{"compound": "Tb2W2C3", "space_group": "C2/m, #12", "system": "(3 1 -1) surface", "method": "DFT (r2SCAN)", "surface energy [J/m2]": 1.65}
{"compound": "Y2CSe", "space_group": "R-3m", "system": "(10-14) surface", "method": "DFT (r2SCAN)", "surface energy [J/m2]": 0.79}
{"compound": "Pb3SiTe4", "space_group": "Pm-3m", "system": "(310) surface", "method": "r²SCAN+rVV10", "remark": "perhaps lowered by a distortion", "surface energy [J/m2]": 0.28}
{"compound": "GaAlAsP", "space_group": "R3m, #160", "system": "(01-18) surface", "method": "DFT (r2SCAN)", "surface energy [J/m2]": 0.87}
{"compound": "SiO2", "space_group": "C2/m, #12", "system": "(1 1 1) surface", "method": "DFT (r2SCAN)", "surface energy [J/m2]": 1.08, "experiment": "SiO2 (amorphous): mean surface energy 0.26 J/m² (296 K, total surface energy (enthalpy), heat of solution)"}
{"compound": "CaZn3Pt4O12", "space_group": "Im-3, #204", "system": "(3 0 1) surface", "method": "DFT (r2SCAN)", "remark": "may be polar", "surface energy [J/m2]": 1.49}
{"compound": "Mg14GaAl", "space_group": "P-6m2, #187", "system": "(0001) surface", "method": "DFT (r2SCAN)", "surface energy [J/m2]": 0.59}
{"compound": "Ba3Lu2O6", "space_group": "I4/mmm, #139", "system": "(1 0 2) surface", "method": "DFT (r2SCAN)", "surface energy [J/m2]": 0.81}
{"compound": "CaAs2P", "space_group": "P-1, #2", "system": "(1 -1 0) surface", "method": "r²SCAN+rVV10", "surface energy [J/m2]": 0.69}
{"compound": "NaAgCdS2", "space_group": "P2/m", "system": "(111) surface", "method": "r²SCAN+rVV10", "surface energy [J/m2]": 0.44}
{"compound": "LiSnSe2", "space_group": "Cm, #8", "system": "(0 1 0) surface", "method": "r²SCAN+rVV10", "surface energy [J/m2]": 0.48}
{"compound": "ZrWO4", "space_group": "P-1, #2", "system": "(-1 1 1) surface", "method": "DFT (r2SCAN)", "surface energy [J/m2]": 1.37}
{"compound": "TaFeB", "space_group": "P-62m, #189", "system": "(11-21) surface", "method": "DFT (r2SCAN)", "surface energy [J/m2]": 3.28}
{"compound": "BaIn4Se7", "space_group": "Pmn21, #31", "system": "(1 0 0) surface", "method": "DFT (r2SCAN)", "surface energy [J/m2]": 0.41}
{"compound": "GeSi7", "space_group": "P-43m", "system": "(100) surface", "method": "DFT (r2SCAN)", "remark": "may be polar", "surface energy [J/m2]": 1.45}
{"compound": "Sr2IrN2", "space_group": "I4/mmm, #139", "system": "(1 1 0) surface", "method": "DFT (r2SCAN)", "surface energy [J/m2]": 0.55}
{"compound": "In2SnS", "space_group": "I-42d", "system": "(102) surface", "method": "DFT (r2SCAN)", "surface energy [J/m2]": 0.45}
{"compound": "Hg3Te2Cl2", "space_group": "I213, #199", "system": "(3 0 1) surface", "method": "r²SCAN+rVV10", "remark": "perhaps lowered by a distortion", "surface energy [J/m2]": 0.39}
{"compound": "TmTiGe", "space_group": "P4/nmm, #129", "system": "(0 0 1) surface", "method": "DFT (r2SCAN)", "surface energy [J/m2]": 0.91}
{"compound": "GaSe2", "space_group": "P-1", "system": "(010) surface", "method": "r²SCAN+rVV10", "surface energy [J/m2]": 0.15}
{"compound": "KNaSO4", "space_group": "P3m1", "system": "(10-11) surface", "method": "DFT (r2SCAN)", "surface energy [J/m2]": 0.39}
{"compound": "HoTiO3Cl", "space_group": "C2/m, #12", "system": "(0 0 1) surface", "method": "r²SCAN+rVV10", "surface energy [J/m2]": 0.24}
{"compound": "ZnSnSbP", "space_group": "I212121", "system": "(001) surface", "method": "r²SCAN+rVV10", "remark": "may be polar", "surface energy [J/m2]": 0.80}
{"compound": "ThFe4Co", "space_group": "P-6m2, #187", "system": "(20-21) surface", "method": "DFT (r2SCAN)", "surface energy [J/m2]": 2.05}